First-principles data

crystal & case & functional & remark & result \\
\hline
amorphous Ga-Zn mixed oxide with a molar Ga-to-Zn ratio of 5:1 & Ga atom (bonded to 4 O; 3.67 Å from the defect) at an O vacancy (charge 0; the missing O was bonded to 3 Ga; nearest metals Ga at 1.5 Å, Ga at 1.7 Å, Ga at 2.4 Å, Ga at 3.1 Å and Ga at 3.4 Å) & LAK on r2SCAN geometries & such values missed their lab check; a learned potential made the glass & NQCC C_Q for Ga-71 7.6 MHz \\
gaseous InMeF(dmp) & name: (3-dimethylaminopropyl)fluoro(methyl)indium & binary-encounter-Bethe (BEB) theory on G0W0 levels//ωB97X-D3(BJ) & not checked against measurements & total electron impact ionisation cross-section at 70 eV 25.3 Å²; total electron impact ionisation cross-section at 100 eV 25.0 Å²; total electron impact ionisation cross-section at 200 eV 20.4 Å²; total electron impact ionisation cross-section at 500 eV 12.3 Å²; total electron impact ionisation cross-section at 1000 eV 7.56 Å² \\
otherwise clean GaN(10-10) surface & reaction NH3(g) + CH3* → NH2* + CH4(g) (exchange with a surface group; the molecule's H atom bonds to the surface group's C atom, and the rest of the molecule stays on the surface) at a surface Ga atom, H bonded to a neighbouring N, A = 1.32 nm² per cell & ωB97M-V//r2SCAN+rVV10 & not checked against measurements & energy of adsorption before reaction, with negative values for bound states -1.66 eV; reaction energy from separated reactants to separated products -0.42 eV; pre-desorption reaction energy, from separated reactants to adsorbed products -0.74 eV; energy required to desorb the gaseous product 0.32 eV \\
H-covered diamond(110) & neutral Sn atom on C's site, 1.07 nm² cell & ωB97M-V//r2SCAN+rVV10 & r2SCAN+rVV10 missed its lab check; includes a rearrangement of the surface & E_seg from atomic layer 5 to the outermost atomic layer (negative if favourable) -7.50 eV; ΔE(5→2) for segregation between atomic layers (negative if favourable) -2.92 eV; E_seg (atomic layer 5 → 3, negative if favorable) -0.66 eV; layer-5-to-layer-4 segregation energy, negative if favored -0.15 eV \\
CH3CHCH2_ads → CH3CHCH_ads + H_ads on aluminum-terminated Ni2Al3(10-11) & - & harmonic transition-state theory on r2SCAN+rVV10//rev-vdW-DF2 & the same calculation in rev-vdW-DF2 missed its lab check on barriers & log10 of the forward rate coefficient in s⁻¹ at 200 °C 0.7; log10 of the forward rate coefficient in s⁻¹ at 300 °C 3.0; log10 of the forward rate coefficient in s⁻¹ at 400 °C 4.6; lg(k_rev/s⁻¹) at 300 °C, site-normalised, unit coverages 5.0; log10 γ at 300 °C, γ = reaction probability per gas-surface collision -0.4 \\
MgSiO3 glass & one Ar atom, most stable location in one simulation box, center-to-nearest-atom distance in undisturbed glass: 2.69 Å, shortest contact: Ar···O 2.82 Å & r2SCAN+rVV10 & not checked against measurements; a learned potential made the glass & incorporation energy relative to the isolated gas species (negative if bound) -0.06 eV; ZPE correction to the solution energy 0.02 eV \\
aqueous cleavage of the Si-O bond of Si(OH)3-OAl(OH)3⁻ (a cluster model of a silicate of Al) by water (helped by H3PO4) & associative attack at 1 molar etchant, with 3 more water molecules included explicitly & PBE0-D3(BJ)/SMD//B3LYP-D4 & this method missed its lab check; the change with temperature is unreliable; the metal has fewer neighbors than in many solids, so may react far more easily than its film; the metal may hold too few waters; forms with a further bridge, which can be much lower, were left out & log₁₀(k_TST/s⁻¹) per bond (80 °C, [etchant] = 1 M) 2.9; log₁₀(k_TST/s⁻¹) per bond (160 °C, [etchant] = 1 M) 2.9 \\
ZnO (P63mc) with As on 2.78% of the Zn sites (1.2×10²¹ cm⁻³) & periodic array of neutral dopants, at the undoped r2SCAN lattice, site symmetry m, no spin-orbit coupling & HSE06 on r2SCAN geometries & this method missed its lab check; another form is close in energy, and other methods may prefer it & Fermi level position above the VBM 3.650 eV; doping-induced increase in optical bandgap 1.281 eV; electron optical effective mass 0.476 m₀; unscreened Drude plasma energy 1.85 eV \\